Calculated properties

## ordered Rb0.5K2.5P (space group P3m1, No. 156)
r2SCAN+D3(BJ)-ATM results
remark: doubtful
directionally averaged hole effective mass (harmonic mean): 1.775 m_0

## NaCaClBr2 (space group Cmcm, No. 63)
SCAN+rVV10 results
directionally averaged hole effective mass (harmonic mean): 1.414 m_0